Calculated properties

formula, system, theory, remark, shortest Si_ads–N_surf bond distance [angstrom]
"adsorbed SiH3 on the NH-terminated TiN(111) surface, with NH groups occupying all of the next N positions", "intact molecule, surface coverage 1.08 nm^-2", rev-vdW-DF2, an idealized termination, 1.75